First-principles data

Calculations on the reaction SiMe3Cl → C3H8ClSi* + H* (by C-H scission; SiMe3Cl = chlorotrimethylsilane) on Cu (111), bare (0.88 nm² of surface per supercell) with r2SCAN+rVV10 yield a transition-state Bader charge of the reacting Cu atom of 0.17 e, a transition-state Bader charge of the reacting C atom of -0.99 e and a transition-state Bader charge of the reacting H atom of -0.10 e.